First-principles data

GGA-PBEsol predicts that monoclinic InGaAlSbAs2 (Pm) has a volume of 27 Å³/atom.
SCAN predicts that NbNBr (P3m1) has a density of states within about 0.4 eV of the Fermi level of 0.443 states/eV per atom.
GGA-PBE predicts that MoTe2 (P21/m) has a density of states within about 0.4 eV of the Fermi level of 0.369 states/eV per atom.
r²SCAN predicts that Ta substituting for Ge in GeSiO4 (Cmmm) (1 in 4) has a computed widest gap near the Fermi level of 2.764 eV and a computed gap between filled and empty levels of 0.772 eV.